Calculated properties

- magnesium beryllium mercury sulfide MgBeHg₂S₄ (I4̄2m): r²SCAN+SOC volume per atom 22 A^3/atom
- hafnium zirconium titanium nitride Hf₂ZrTi₃N₆ (C2/m): PET-OMat-S (machine-learned potential) volume per atom 11 A^3/atom
- C2 Ge3 Pb5 (Cm): r2SCAN meta-GGA volume per atom 26 A^3/atom
- barium iron rhodium phosphide BaFeRhP₂ (I4̄m2): r2SCAN meta-GGA volume per atom 19 A^3/atom
- Be₂Zn intermetallic (Fd3̄m): N12 volume per atom 10 A^3/atom
- rubidium cesium cadmium arsenide RbCsCd₂As₂ (P3̄m1): SevenNet-l3i5 (machine-learned potential) volume per atom 36 A^3/atom
- As2 Ga3 In1 P2 (P3m1): GFN1-xTB (tight binding) volume per atom 24 A^3/atom
- KNa2PO4 (I-42m): DFT (PBEsol) volume per atom 14 A^3/atom